First-principles data

r2SCAN+rVV10 gives the cesium silver tantalum telluride Cs2AgTaTe4 [P-1, triclinic] a ρ of 5.60 g/cm³, an energy relative to the most stable decomposition products of 30 meV/atom and an energy of cohesion of 3.65 eV/atom.

r2SCAN+rVV10 gives CsKAs [P63/mmc] a rigidity modulus of 8 GPa and a Young modulus of 22 GPa.

r2SCAN gives ZrNbAl6 intermetallic [Fm-3m, cubic] a V/N of 16.3 Å^3/atom.

r2SCAN+rVV10 gives InTeBr [P3m1] an incompressibility of 20 GPa.

r2SCAN predicts that the (11-20) surface of TiAl5 [P6322] has a work function Φ of 4.09 eV.

r2SCAN+rVV10 predicts that B2 ScCu [Pm-3m] has a ρ of 5.37 g/cm³, an energy relative to the most stable decomposition products of -36 meV/atom, an energy of cohesion of 4.44 eV/atom and a DOS at E_F of 0.61 per eV per atom.

r2SCAN predicts that the (210) surface of ScHfAu4 intermetallic [P4/mmm, tetragonal] has a work function Φ of 4.09 eV.

r2SCAN predicts that YSc2Zr2N5 [R3m] has a net spin moment of 0.00 μ_B/atom.